First-principles data

- Nd3Se4 in I-43d, (211) surface: RPBE H adsorption energy (RPBE) -0.40 eV
- Zr4Fe4Ge7 in I4/mmm, (100) surface: RPBE H adsorption energy (RPBE) -0.89 eV, ΔE_OH* (RPBE) -1.95 eV, H adsorption energy minus OH adsorption energy (RPBE) 1.06 eV
- Li4Pr3Ge4(121) slab in #71: RPBE H adsorption energy (RPBE) -0.32 eV, ΔE_OH* (RPBE) -1.67 eV, H adsorption energy minus OH adsorption energy (RPBE) 1.35 eV
- Co2SiO4 in Fd-3m, (100) surface: RPBE H adsorption energy (RPBE) -0.25 eV, ΔE_OOH* (RPBE) 3.299 eV, H adsorption energy minus OOH adsorption energy (RPBE) -3.55 eV
- Hf2InB(0001) slab in #194: RPBE H adsorption energy (RPBE) -1.20 eV
- LiCu2S2(0001) slab in #164: RPBE H adsorption energy (RPBE) 0.05 eV, Cl adsorption energy (RPBE) 0.74 eV, RPBE adsorption energy difference E_ads(H) − E_ads(Cl) -0.69 eV
- FeWN2(10-13) slab in #194: RPBE H adsorption energy (RPBE) -0.99 eV
- RhCu6 in R-3m: RPBE (remark: −0.33 eV and −0.38 eV on other faces) H adsorption energy (RPBE) 0.20 eV